Q: What does rVV10 give for half-Heusler NbRuSb?
A: The lowest q = 0 optical phonon frequency ν_opt (minus sign if imaginary) is 174.6 1/cm.

Q: What does PBE give for InTaO4 in Cmmm (biaxial ε∥ = -2%, (100) plane)?
A: The lowest q = 0 optical phonon frequency ν_opt (minus sign if imaginary) is 80.07 1/cm, the direction-averaged optical dielectric constant is 4.981 and the long-wavelength refractive index n∞ averaged over polarisation directions is 2.232.

Q: What does PBEsol give for Al3PAsSb in Cm?
A: The lowest q = 0 optical phonon frequency ν_opt (minus sign if imaginary) is 73.52 1/cm.

Task: estimate the PBE+D3(BJ) result for In3GaTe2Se2 in P3m1.
Answer: lowest q = 0 optical phonon frequency ν_opt (minus sign if imaginary) 18.23 1/cm

Task: estimate the GFN1-xTB (tight binding) result for a freestanding sheet of WMoSe4 (uniaxial strain εxx = +0.8%, x ∥ shortest lattice vector).
Answer: lowest q = 0 optical phonon frequency ν_opt (minus sign if imaginary) 87.40 1/cm

Q: What does RPBE give for Sc3InN4 in Pm-3m (lattice parameters set to Sc3TiN4 values)?
A: The lowest q = 0 optical phonon frequency ν_opt (minus sign if imaginary) is 163.9 1/cm.

Q: What does PBE give for HfSe2 in P42/nmc?
A: The lowest q = 0 optical phonon frequency ν_opt (minus sign if imaginary) is -54.11 1/cm.

Q: What does r2SCAN+D4 give for ringwoodite (Mg2SiO4)?
A: The lowest q = 0 optical phonon frequency ν_opt (minus sign if imaginary) is 209.4 1/cm.

Q: What does EAM (force field) give for α-Zr in P63/mmc (-0.5% uniaxial strain along [0001])?
A: The lowest q = 0 optical phonon frequency ν_opt (minus sign if imaginary) is 87.52 1/cm.

Task: estimate the PBEsol result for Mg2Zn2S3Se in P3m1 (biaxial ε∥ = +0.8%, (0001) plane).
Answer: lowest q = 0 optical phonon frequency ν_opt (minus sign if imaginary) 53.77 1/cm, direction-averaged optical dielectric constant 5.283 and long-wavelength refractive index n∞ averaged over polarisation directions 2.299

Task: estimate the SevenNet-l3i5 (machine-learned potential) result for AlNO4 in P3221.
Answer: lowest q = 0 optical phonon frequency ν_opt (minus sign if imaginary) 78.80 1/cm

Task: estimate the PBE result for a freestanding sheet of BiSbS3 (lattice parameters set to BiSbSe3 values).
Answer: lowest q = 0 optical phonon frequency ν_opt (minus sign if imaginary) 35.59 1/cm

Task: estimate the LDA result for Zn4S2SeTe in P3m1.
Answer: lowest q = 0 optical phonon frequency ν_opt (minus sign if imaginary) 37.66 1/cm

Q: What does PET-OMat-S (machine-learned potential) give for Mo2F5 in C2/c (remark: not the ground state; doubtful: it relaxed to a cell whose proportions differ from the given one's by over 8%)?
A: The lowest q = 0 optical phonon frequency ν_opt (minus sign if imaginary) is 24.78 1/cm.

Task: estimate the SevenNet-0 (machine-learned potential) result for SrCaNb2O6 in P4/mmm.
Answer: lowest q = 0 optical phonon frequency ν_opt (minus sign if imaginary) -79.02 1/cm

Task: estimate the PET-MAD-S 1.6 (machine-learned potential) result for YInGa2N4 in R3m.
Answer: lowest q = 0 optical phonon frequency ν_opt (minus sign if imaginary) -141.5 1/cm